{"compound": "the aqueous cleavage of the Si-H bond of Si(OH)3-H by acid hydrolysis with H3O⁺", "system": "3 further explicit waters, etchant at 1 mol/L, associative path", "method": "r2SCAN-D4/SMD//B3LYP-D4", "remark": "this method missed its lab check; a structure keeps a stray imaginary mode; probably too high, as the hydronium must stay beside the bond", "G(product complex) − G(separated reactants) at 25 °C [kJ/mol]": -49.3}
{"compound": "HF₂⁻-mediated Si–N bond breaking in the SiF₃-NHSiH₃ cluster model of silicon nitride in water", "system": "2 added explicit waters, c(etchant) = 1 mol/L, along the associative path", "method": "PBE0-D3(BJ)/SMD//B3LYP-D4", "remark": "this method missed its lab check", "G(product complex) − G(separated reactants) at 25 °C [kJ/mol]": -57.5}
{"compound": "the aqueous oxidation of the Ge-Ge bond of Ge(OH)2F-GeH3 (a cluster model of germanium) by peracetic acid", "system": "3 further explicit waters, etchant at 1 mol/L, multistep oxidation", "method": "r2SCAN-D4/SMD//B3LYP-D4", "remark": "this method missed its lab check", "G(product complex) − G(separated reactants) at 25 °C [kJ/mol]": -343.4}